thermal ALD of Ru on Ru(0001) from Ru(CH2CHCH2)2(cod), then CH3CH2I, then H2, doses: 10 Pa for 2 s then 100 Pa for 10 s then 100 Pa for 10 s, with 5 s purges, cod: 1,5-cyclooctadiene / a mean-field microkinetic model on r2SCAN+rVV10//rev-vdW-DF2 (worse than guessing on published processes) (remark: this model missed its lab check; the model has no sink for the precursor's carbon, so any that stays limits growth; no growth of Ru, with solid C favoured; that may be false, as this functional puts deposition too far uphill) / net growth per cycle (GPC) of Ru at 100 °C 0.00 atoms/nm² / net growth per cycle (GPC) of Ru at 200 °C 0.00 atoms/nm²